Formula & Space group & Case & Theory & Remark & Energy of formation [eV] \\
\hline
GeSi₅ & P1̄, triclinic & neutral Ge vacancy, Si-rich environment, 24 atoms per supercell & GGA-PBE & doubtful: the cell, or its vacuum, may be too small for this result & 2.82 \\